Calculated properties

Sc4Si7 [P-6m2, no. 187] by r²SCAN -> intermediate-to-maximum principal plasma frequency ratio 1, flat-surface solar absorptance 38 %, daylight transmittance at a film thickness of 10 nm 18 %, Q_LSP (−ε′/ε″) at 633 nm 0.09, R at 633 nm 60 %, reflectivity difference ΔR between polarisations at λ = 633 nm 7 points